We ran r²SCAN on a neutral Cu vacancy defect (site 2 of 4) in Ag2Al3Cu7 (Imm2) (supercell of 36 atoms) and found that its average outward relaxation of the first-neighbor shell around the defect is -0.089 Å and its maximum change in position of a host atom is 0.904 Å.
When a neutral Al-on-Ti antisite (site 1 of 2) in AlCuTi6 (P-6m2) (24-atom supercell, elemental reference states) is calculated with PBEsol, the E_f is -0.44 eV.